Calculated properties

compound, space group, case, method, remark, result
clean m-HfO2(-111), -, "O atom (bonded to H and O, and to Hf of the surface; donating an H bond to O) of intact adsorbed H2O2, adsorbate coverage of 0.76 per nm²", PBEsol ΔSCF on r2SCAN+rVV10 geometries, "not checked against measurements; at best metastable, as a reacted form is lower; less sure, as electrons probably drifted into a level that the hole pulls down", O 1s XPS chemical shift vs. O bonded to both H and O in the free H2O2 molecule -2.59 eV
"amorphous Si2N2O with 1.7 NH2, 3.4 OH and 3.4 NH per nm²", -, "etch step (*NH)2(*O)SiF + HCl(g) → (*NH)(*O)SiClF + *NH2 (HCl breaking the Si-N back bond), at the Si that starts bonded to F at 1.59, O at 1.64, N at 1.69 and N at 1.71 Å, whose 1.71 Å bond breaks, 1.18 nm² cell", r2SCAN+rVV10, "one patch of a glass that a learned potential made; one site of one small amorphous model; the saddle covers only a later part of the step; the surface is metastable, as it has a lower form", ZPE(TS) − ZPE(separated reactants) 0.17 eV
"Si0.5Ge0.5(100)-(2×1), with one Cl on each dimer atom", -, "etch step (*Ge)(*Si)(*SiCl)GeCl + Cl(g) → (*Si)(*SiCl)GeCl2 + *Ge• (Cl• breaking the Ge-Ge back bond), at a site where one Ge atom starts bonded to Cl at 2.16, Si at 2.41, Si at 2.47, Ge at 2.44 Å, 1.22 nm² cell", r2SCAN+rVV10, its electronic state is in doubt; one random arrangement of the alloy; other bonds change too; without the halogen atom's spin-orbit coupling, difference in zero-point vibrational energy between the product and the separated reactants 0.02 eV
bare Mo(110), -, "C atom (bonded to 2 H, N and C) of intact adsorbed (3-aminopropyl)triethoxysilane, coverage 0.65 per nm²", PBEsol ΔSCF on r2SCAN+rVV10 geometries, "its lab check passed, but had no case like this", "C 1s BE (vs. EF, one-point calibration to experiment) 286.18 eV"
Ge dangling bond with three Ge back-bonds in the near-interface region of Ge(001) covered by GeO2, -, "1.5 Å into the Ge from interface 2, total charge 0, reaction: Ge• + H2O → Ge-OH + H", HISS, one path at one site in one model; the end is hardly a minimum; not checked against measurements, energy of reaction (final minus initial state) 1.62 eV
wurtzite GaN, -, "Pt at an interstitial site (Pt(i)), charge +1, spin 1/2, about C1 symmetry, nucleus: Ga with 4 N at 1.90 to 1.95 Å, 3.6 Å from the atom with the most spin", r2SCAN on HSE06 geometries, the isotropic part lacks core polarization; in a test radical the isotropic part was over 25% off the all-electron value, "isotropic hf interaction constant a of ⁶⁹Ga -32.2 MHz; b(⁶⁹Ga) (axial hf term, A∥ = a + 2b) 1.43 MHz"
reaction Al(hfac)(CH3)* → Al(hfac)* + CH3* on Rh(100), -, hfac: hexafluoroacetylacetonate, harmonic transition-state theory on rev-vdW-DF2, this method missed its lab check on barriers, "lg(k_fwd/s⁻¹) at 200 °C 5.2; lg(k_fwd/s⁻¹) at 300 °C 6.4; lg(k_fwd/s⁻¹) at 400 °C 7.2; log₁₀(k_−1/s⁻¹), reverse step, per site with θ = 1 for each reacting adsorbate, T = 300 °C 10.6"
VN, P-6m2, In on V's site, PBEsol on r2SCAN geometries, not checked against measurements; a structure wasn't relaxed in its final electronic state, "defect formation energy of dissolved In, chemical potentials fixed by bulk In and bulk V 6.87 eV"
rearranged form of α-cristobalite SiO2(101) with NH2, -, "recoil ejection of Si(NH2) from the surface, 25.7 eV center-of-mass recoil of Si(NH2) along the outward normal, with its Si atom 2.35 Å below the highest atom and 3 Si-O bonds to the substrate, cell area 1.63 nm², T = 0 K, one trajectory", r2SCAN molecular dynamics, -, largest substrate-atom displacement u_max at the instant the emitted Si(NH2) gets clear 0.92 Å
RuCl4 adsorbed on RuAl(110) exposing both Al and Ru atoms, -, -, rev-vdW-DF2, this method missed its lab check on binding energies, Gibbs adsorption energy within the harmonic approximation at 200 °C and 10 Pa -4.44 eV; Gibbs adsorption energy within the harmonic approximation at 300 °C and 10 Pa -4.15 eV; Gibbs adsorption energy within the harmonic approximation at 400 °C and 10 Pa -3.86 eV
Sc diffusion along the Rh(111)/Ti-terminated TiN(111) coincidence interface, -, "16:13 coincidence cell, rotation angle 13.9°, TiN strained by -0.4% and -0.4%", RPBE, "the same calculation in r2SCAN missed its lab check; an idealized interface; metastable, as the host can rebuild around the defect", "activation enthalpy of diffusion in the [-101] direction, including any defect formation enthalpy 2.92 eV; activation enthalpy of diffusion in the [1-21] direction, including any defect formation enthalpy 2.92 eV; activation energy difference relative to bulk diffusion, along the easiest direction -0.33 eV; Qgb,min − Q_bulk + E_seg -0.38 eV"
HfN, Fm-3m, "Pd migration by the vacancy mechanism, on N's site, paired with a vacancy of N", RPBE on r2SCAN geometries, the same calculation in r2SCAN missed its lab check, Ea for diffusion at constant cv 2.99 eV
O vacancy with added NH near the interface of amorphous SiO2 on amorphous InGaZnO4, -, "in the amorphous InGaZnO4, 0.7 Å away from interface 2", HSE, one site in one model; a lower structure may be missing; not checked against measurements, "binding energy with respect to a gas-phase NH radical, positive when bound, with charge q = +2 before and after 2.32 eV; binding energy EB relative to the NH radical in vacuum (electron chemical potential at the VBM of amorphous InGaZnO4, positive means bound) 2.32 eV; NH binding energy Eb (vs. free radical, positive = bound, EF at a-InGaZnO4 midgap) 2.32 eV; energy gained on binding a free NH radical with the Fermi level at the bottom of the amorphous InGaZnO4 conduction band 4.60 eV"
MoP, "P-6m2, no. 187", "Fe diffusion by exchange with a vacancy, substitutional on the P site, paired with V_P", r²SCAN, -, q_Bader(Fe) at the transition state 0.07 e; transition-state iron magnetic moment 2.84 μB; transition-state relaxation volume -1.0 Å3; minimum Fe-Mo distance at the transition state 2.52 Å; minimum Fe-P distance at the transition state 3.14 Å
Al (fcc) sigma-3 (112)[1-10] symmetric tilt grain boundary containing F, -, "most energetically favourable interstice, solute density of one atom per 0.78 nm²", r²SCAN, this method missed its lab check, "segregation energy from its most stable form, off the lattice sites beside an empty Al site, in bulk Al (negative if bound) -0.50 eV"
β-Si3N4(10-10) with NH2 and NH coverages of 4.5 and 4.5 nm⁻², -, "band of the bend of NH bonded to Hf and Si (one mode per cell) at the reacting site after the step N-H* + HfCl4 → N-HfCl3* + HCl, A_cell = 1.3 nm²", rev-vdW-DF2, not checked against measurements; the product may have lower forms, out-of-plane IR intensity per cell 69 km/mol
CH* on Al/Ni-terminated NiAl(110) precovered with 5.3 Al(CH3)/nm², -, lateral cell area: 0.94 nm², rev-vdW-DF2, this method missed its lab check on clean surfaces, "formation energy (reference species: CH4(g), H2(g)) 1.49 eV; adsorption energy relative to that on the clean surface (positive = destabilized) 0.05 eV"
a shorted capacitor of wurtzite Al0.67Sc0.33N (0001) between Mo(110) electrodes, -, "8 cation planes thick, ordered alloy with zigzag chains of the rarer cation, bcc Mo strained to fit the film, abrupt single-domain model, with 1/3 N added for each outermost cation at its top interface, polarized toward the top interface", PBEsol on r2SCAN+rVV10 geometries, not checked against measurements, out-of-plane electric field in the film (negative when opposite to the polarization) 2.8 MV/cm
gaseous Sn(iPr), -, name: isopropyltin, binary-encounter-Bethe (BEB) theory on G0W0 levels//ωB97X-D3(BJ), this method missed its lab check, maximum total EI cross section 14.4 Å²
"amorphous multicomponent oxide with In, Ga and Zn cations in a mole ratio of 2:1:2", -, "In atom (bonded to 6 O; 3.46 Å from the defect) at interstitial H (charge -1; as H on metal; nearest metals Ga at 1.6 Å, Ga at 1.9 Å, Zn at 3.1 Å, In at 3.1 Å and Ga at 3.4 Å)", LAK on r2SCAN geometries, "such values missed their lab check, which had only other elements; a learned potential made the glass; usually not the lowest form at this charge; includes a lasting rearrangement of the glass", quadrupole coupling constant C_Q of ¹¹⁵In 80 MHz
Ge(111):H (1 H per top Ge), -, "etch step (*Ge)2GeF2 + H2O(g) → (*Ge)GeF2(OH) + *GeH (H2O breaking the Ge-Ge back bond; once the site has reacted with 1 HF), 1.25 nm² slab model", r2SCAN+rVV10, "its k-points omit Γ, so the gap may be too wide", "HOMO level of the slab before the etch step (E_vac = 0) -5.20 eV; E_LUMO (slab, before reaction, vs. vacuum) -3.65 eV"
breaking of the Si–O bond by an aqueous H2PO4⁻ ion in a Si(NH2)3-OSiH3 cluster representing silicon oxynitride, -, "3 additional explicit water molecules, 1 M etchant, associative mechanism", ωB97M-V/SMD//B3LYP-D4, this method missed its lab check, "TS4 Gibbs free energy w.r.t. reactants at infinite separation (Si–O bond making, 25 °C) 32.1 kJ/mol; G(INT4, adduct) − G(separated reactants) at 25 °C -75.1 kJ/mol; free energy of the fifth transition state (hydrogen transfer) with respect to the isolated reactants at 25 °C -11.0 kJ/mol; Gibbs free energy of the fifth intermediate (adduct) relative to the separated reactants at 25 °C -32.6 kJ/mol; Gibbs energy of the sixth transition state relative to the separated reactants (Si-O breaks and H transfer, 25 °C) 23.3 kJ/mol; Gibbs energy ΔG of the post-reactive complex relative to the reactants at infinite separation (25 °C) -38.6 kJ/mol"
"amorphous multicomponent oxide with In, Ga and Zn cations in a mole ratio of 5:1:3", -, "O atom (bonded to 2 In and 1 Zn; 2.55 Å from the defect) at an O vacancy with one H 2.4 Å away (charge -1; as H on metal; the missing O was bonded to 2 In, 1 Ga and 1 Zn; the metals nearest to the vacant site are In at 1.5 Å, In at 1.8 Å, Zn at 2.6 Å, Ga at 2.9 Å and Zn at 3.7 Å)", LAK on r2SCAN geometries, "such values missed their lab check; a learned potential made the glass; it may ionize in a larger cell; metals trap two of the electrons, and in HSE06 such forms are almost never as stable as charge +1", C_Q(¹⁷O) 4.70 MHz
elementary step SiH3CH3* → H* + SiH2CH3* on an Si-terminated MnP-type RhSi(011) slab (lattice setting b < a < c) carrying 12.6 preadsorbed Si per nm², -, lateral cell area: 1.58 nm², r2SCAN+rVV10//rev-vdW-DF2, the same calculation in rev-vdW-DF2 missed its lab check on clean surfaces' barriers; the search may have missed a lower arrangement of the layer, activation barrier relative to the adsorbed reactant 0.53 eV; reverse activation energy relative to the separately adsorbed products 1.49 eV; energy of the activated complex relative to the reactant in the gas phase 0.19 eV